Calculated properties

With r2SCAN+rVV10, we obtain for C$_2$H$_3$CuN$_4$ (P2$_1$/c) an average volume of copper atoms by Bader partitioning of 15.5 Å^3, an average volume of carbon atoms by Bader partitioning of 6.1 Å^3, an average volume of nitrogen atoms by Bader partitioning of 12.5 Å^3 and an average volume of hydrogen atoms by Bader partitioning of 4.2 Å^3.
With r2SCAN+rVV10, we obtain for Na$_2$ScGaI$_6$ (R3) an average volume of sodium atoms by Bader partitioning of 10.1 Å^3, an average volume of scandium atoms by Bader partitioning of 11.6 Å^3, an average volume of gallium atoms by Bader partitioning of 24.2 Å^3 and an average volume of iodine atoms by Bader partitioning of 51.2 Å^3.